| Formula | Space group | System | Functional | Remark | Result | measured |
|---|---|---|---|---|---|---|
| orthorhombic Zr2O | Pbcn, no. 60 | (111) facet | r²SCAN | - | γ_surf 1.99 J m-2 | - |
| rhombohedral Ge3As2Te6 | R-3m, no. 166 | - | HSE06 | - | calculated electronic band gap 0.41 eV | - |
| Cu2CdGeTe3S | Cm | - | HSE06 | - | calculated electronic band gap 0.76 eV | - |
| rhombohedral Eu7GdEr8Te16 | R-3m, no. 166 | - | r2SCAN+rVV10 | 4f moments left out; the magnetic order is undecided | maximum on-site magnetic moment 7.14 μB; saturation magnetisation μ_0M_s 0.17 T; magnitude of the spin polarisation of the Fermi-level density of states 2 %; E(lowest non-FM order) − E(FM) -2 meV per magnetic atom | - |
| kesterite-type Cu2ZnSiTe4 | - | - | r²SCAN | - | average volume per atom 26.6 Å³ per atom | - |
| hexagonal Ca2PbN | P6_3/mmc, no. 194 | (10-10) facet | r²SCAN | - | γ_surf 0.62 J m-2 | - |
| cubic VCr | Pm-3m, no. 221 | - | PBEsol | - | shear modulus of elasticity 65 GPa; elastic modulus (E) 178 GPa | - |
| monoclinic Ta3Al2Si4 | C2, no. 5 | (131) facet | r²SCAN | - | γ_surf 2.17 J m-2 | - |
| triclinic Ca3Al8MoO16 | P1, no. 1 | - | r²SCAN | - | formation energy from the elements -3.12 eV/atom | - |
| ferroelectric orthorhombic zirconia | - | - | r²SCAN | - | D_calc 5.98 g/cm3; formation energy with respect to competing phases 17 meV/atom; energy of cohesion 7.50 eV/atom | ZrO2 (phase not stated): density = 5.73 g/cm³ (free from Hf), cohesive energy = 7.6 eV per atom |
| tetragonal Ti4VSiSb2 | I4/mcm, no. 140 | - | r²SCAN | - | formation energy from the elements -0.65 eV/atom | - |
| tetragonal UTi4N4 | I4/m, no. 87 | - | r²SCAN | - | bulk modulus 217 GPa | - |
| La2Mg2Sb3 | C2/m | - | r2SCAN+rVV10 | - | D_calc 5.54 g/cm3; formation energy with respect to competing phases 50 meV/atom; energy of cohesion 3.92 eV/atom; electronic DOS g(E_F) 0.59 per eV per atom | - |
| half-Heusler TiPdSn | - | - | r²SCAN | - | average volume per atom 19.6 Å³ per atom | - |
| double perovskite Ca2ScSbO6 | - | - | G0W0 with the Bethe-Salpeter equation (from r2SCAN) | - | lowest direct exciton energy (G0W0+BSE) 6.08 eV; calculated exciton binding energy included in the optical gap 0.80 eV | - |
| tetragonal MoZn3 | I4/mmm, no. 139 | - | RPBE | - | H adsorption energy (RPBE) -0.14 eV; E_ads of OH (RPBE) -0.65 eV; difference in adsorption energy (H minus OH) calculated with the RPBE functional 0.50 eV | - |
| white tin (tin) | - | (100) facet | r2SCAN+rVV10 | perhaps lowered by a distortion | γ_surf 0.75 J m-2 | Sn (I41/amd): mean surface energy = 0.685 J/m² (solid-vapour, at the melting point) |
| cubic Sc32CuSb31 | Im-3m, no. 229 | - | r²SCAN | - | maximum on-site magnetic moment 0.28 μB; saturation magnetisation μ_0M_s 0.08 T; magnitude of the spin polarisation of the Fermi-level density of states 48 %; E(lowest non-FM order) − E(FM) 5 meV per magnetic atom | - |
| trigonal LiTmTe2 | P-3m1, no. 164 | (10-12) facet | r2SCAN+rVV10 | - | γ_surf 0.52 J m-2 | - |
| Sc8CN3 | R-3m | interstitial P | r²SCAN | - | binding energy of a single interstitial P atom 2.77 eV; relaxation volume of one P interstitial 16.9 Å³; difference in total cell magnetic moment (with minus without one interstitial P atom) 0.00 μB | - |
| orthorhombic CaLaGa3OS6 | Cmm2, no. 35 | (131) facet | r²SCAN | - | γ_surf 0.67 J m-2 | - |
| orthorhombic Sr2La2O5 | Cmce, no. 64 | (110) facet | r²SCAN | - | γ_surf 0.92 J m-2 | - |
| P4Se4 | P21/c | (001) surface | r2SCAN+rVV10 | - | γ_surf 0.19 J m-2 | - |
| Pr5Ge2Te2 | Cmce | - | r2SCAN+rVV10 | 4f moments left out | net spin moment 0.00 Bohr magnetons per atom | - |
| monoclinic BaBi2O4 | C2/c, no. 15 | (10-1) facet | r²SCAN | - | ionization energy 4.95 eV | - |
| orthorhombic Sr2BiFeSe5 | Pnma, no. 62 | - | r2SCAN+rVV10 | - | D_calc 5.63 g/cm3; formation energy with respect to competing phases 28 meV/atom; energy of cohesion 4.03 eV/atom | - |
| orthorhombic BaAg2In2 | Pnma, no. 62 | (102) facet | r²SCAN | - | work function φ 2.78 eV | - |
| rhombohedral Ge5Te6 | R-3m, no. 166 | - | optB86b-vdW | - | calculated electronic band gap 0.00 eV | - |
| monoclinic Ti8C4O3 | C2/m, no. 12 | - | r²SCAN | - | average volume per atom 10.5 Å³ per atom | - |
| Sc2NiSi | Amm2 | - | r²SCAN | - | net spin moment 0.00 Bohr magnetons per atom | - |
| tetragonal Pd7In | I4/mmm, no. 139 | interstitial F atom | r²SCAN | - | binding energy of a single interstitial F atom -0.36 eV; relaxation volume of one F interstitial 17.5 Å³; difference in total cell magnetic moment (with minus without one interstitial F atom) 6.04 μB | - |
| orthorhombic InGaAsP | Pmm2, no. 25 | - | r2SCAN+rVV10 | - | D_calc 5.04 g/cm3; formation energy with respect to competing phases 52 meV/atom; energy of cohesion 3.46 eV/atom | - |